Simulation summary

Compound & Space group & experiment & Method & Result \\
\hline
Ga₂P₄Sr₃ & #58 & - & r2SCAN+rVV10 shifted to the HSE06 gap & refractive index at 589 nm (along a) 3.04; refractive index at 589 nm (along b) 3.30; refractive index at 589 nm (along c) 3.44 \\
Rb₂Mo₃O₁₀ (rubidium trimolybdate) & #15 & - & r2SCAN shifted to the HSE06 gap & refractive index at 589 nm (at 17° from a) 1.92; refractive index at 589 nm (along b) 1.94; refractive index at 589 nm (at 25° from c) 1.98 \\
γ-Hf(H₂PO₄)(PO₄)·2H₂O & - & - & r2SCAN+rVV10 shifted to the HSE06 gap & refractive index at 589 nm (along b) 1.56; refractive index at 589 nm (nearly perpendicular to the ab plane) 1.57; refractive index at 589 nm (at 8° from a) 1.59 \\
CsKPo₂ & #187 & - & r2SCAN+rVV10 shifted to the HSE06 gap & refractive index at 589 nm (across c) 2.02; refractive index at 589 nm (along c) 3.44 \\
Na2NiH4 & I4/mmm & - & r2SCAN shifted to the HSE06 gap & refractive index at 589 nm (across c) 1.86; refractive index at 589 nm (along c) 2.01 \\
C₆H₁₈N₂O₁₀Te₂V₂ & #14 & - & r2SCAN+U+rVV10 shifted to the HSE06 gap & refractive index at 589 nm (along b) 1.88; refractive index at 589 nm (at 25° from a) 1.90; refractive index at 589 nm (at 23° from c) 1.97 \\
Al₂MgTe₄ & #166 & - & r2SCAN+rVV10 shifted to the HSE06 gap & refractive index at 589 nm (across c) 2.82; refractive index at 589 nm (along c) 3.06 \\
Ag₂K₂S₄Ti & #21 & - & r2SCAN+rVV10 shifted to the HSE06 gap & refractive index at 589 nm (along a) 2.42; refractive index at 589 nm (along b) 2.38; refractive index at 589 nm (along c) 2.41 \\
K3Ce2USe6 & C2/m & - & r2SCAN+rVV10 shifted to the HSE06 gap & refractive index at 589 nm (along b) 2.14; refractive index at 589 nm (at 3° from a) 2.15; refractive index at 589 nm (nearly perpendicular to the ab plane) 2.21 \\
AgRbTe₂Zn & #67 & - & r2SCAN+rVV10 shifted to the HSE06 gap & refractive index at 589 nm (along a) 2.72; refractive index at 589 nm (along b) 2.59; refractive index at 589 nm (along c) 2.75 \\
Br₂I₄PaRb₂ & #12 & - & r2SCAN+rVV10 shifted to the HSE06 gap & refractive index at 589 nm (nearly perpendicular to the bc plane) 1.83; refractive index at 589 nm (along b) 1.88; refractive index at 589 nm (at 7° from c) 1.88 \\
Ag4TiTe4 & I-42m & - & r2SCAN+rVV10 shifted to the HSE06 gap & refractive index at 589 nm (across c) 4.31; refractive index at 589 nm (along c) 4.46 \\
CaZrWO6 & P-31c & - & r2SCAN shifted to the HSE06 gap & refractive index at 589 nm (across c) 2.15; refractive index at 589 nm (along c) 1.99 \\
Rb₂B₁₀O₁₄(OH)₄·H₂O & #2 & - & r2SCAN shifted to the HSE06 gap & refractive index at 589 nm (along a) 1.50; refractive index at 589 nm (at 4° from b) 1.52; refractive index at 589 nm (nearly perpendicular to the ab plane) 1.56 \\
C₆H₆Cl₂FeN₂S₂ & #15 & - & r2SCAN+rVV10 shifted to the HSE06 gap & refractive index at 589 nm (along b) 1.72; refractive index at 589 nm (at 40° from a) 1.88; refractive index at 589 nm (at 34° from c) 2.05 \\
KSSiTe₂Tl & #12 & - & r2SCAN+rVV10 shifted to the HSE06 gap & refractive index at 589 nm (nearly perpendicular to the ab plane) 2.88; refractive index at 589 nm (along b) 2.93; refractive index at 589 nm (at 6° from a) 3.00 \\
LuAlO₃ (LuAP) & #62 & refractive index 1.94 (single crystal, at 365 nm, Ce-activated), refractive index 1.94 (298 K, Ce-activated) & r2SCAN shifted to the HSE06 gap & refractive index at 589 nm (along a) 1.95; refractive index at 589 nm (along b) 1.92; refractive index at 589 nm (along c) 1.95 \\
B₆BaKO₁₂Y & #146 & - & r2SCAN shifted to the HSE06 gap & refractive index at 589 nm (across c) 1.66; refractive index at 589 nm (along c) 1.58 \\
CsNa2LaCl6 & R3 & - & r2SCAN+rVV10 shifted to the HSE06 gap & refractive index at 589 nm (across c) 1.65; refractive index at 589 nm (along c) 1.64 \\
Ag₆F₈Hg & #148 & - & r2SCAN shifted to the HSE06 gap & refractive index at 589 nm (across c) 2.09; refractive index at 589 nm (along c) 2.17 \\
Ag₂GeHgS₂Se₂ & #42 & - & r2SCAN+rVV10 shifted to the HSE06 gap & refractive index at 589 nm (along a) 2.95; refractive index at 589 nm (along b) 3.17; refractive index at 589 nm (along c) 3.12 \\
CuF₇Os & #74 & - & r2SCAN shifted to the HSE06 gap & refractive index at 589 nm (along a) 1.66; refractive index at 589 nm (along b) 1.66; refractive index at 589 nm (along c) 1.64 \\
H₄La₂Po & #166 & - & r2SCAN shifted to the HSE06 gap & refractive index at 589 nm (across c) 3.11; refractive index at 589 nm (along c) 3.21 \\
Bi6SeO12 & R-3 & - & r2SCAN shifted to the HSE06 gap & refractive index at 589 nm (across c) 2.42; refractive index at 589 nm (along c) 2.60 \\
Ra2HIO6 & Cm & - & r2SCAN shifted to the HSE06 gap & refractive index at 589 nm (at 6° from a) 1.83; refractive index at 589 nm (along b) 1.85; refractive index at 589 nm (nearly perpendicular to the ab plane) 1.85 \\
I₆K₂NaV & #148 & - & r2SCAN+U+rVV10 shifted to the HSE06 gap & refractive index at 589 nm (across c) 2.28; refractive index at 589 nm (along c) 2.02 \\
Cs₂HfPu₂Se₆ & #12 & - & r2SCAN+rVV10 shifted to the HSE06 gap & refractive index at 589 nm (nearly perpendicular to the ab plane) 2.19; refractive index at 589 nm (at 4° from a) 2.58; refractive index at 589 nm (along b) 2.65 \\
F₂O₆S₂Tl & #147 & - & r2SCAN+rVV10 shifted to the HSE06 gap & refractive index at 589 nm (across c) 1.86; refractive index at 589 nm (along c) 1.67 \\
PrOBr & P4/nmm & - & r2SCAN shifted to the HSE06 gap & refractive index at 589 nm (across c) 2.10; refractive index at 589 nm (along c) 2.04 \\
C₂₄H₂₂O₄ & #2 & - & r2SCAN+rVV10 shifted to the HSE06 gap & refractive index at 589 nm (at 25° from a) 1.64; refractive index at 589 nm (at 39° from c) 1.82; refractive index at 589 nm (nearly perpendicular to the ac plane) 2.13 \\
AuBaNpO₆ & #5 & - & r2SCAN shifted to the HSE06 gap & refractive index at 589 nm (at 15° from c) 2.06; refractive index at 589 nm (at 20° from a) 2.29; refractive index at 589 nm (along b) 2.33 \\
CdH₆IrTl & #149 & - & r2SCAN shifted to the HSE06 gap & refractive index at 589 nm (across c) 2.43; refractive index at 589 nm (along c) 2.47 \\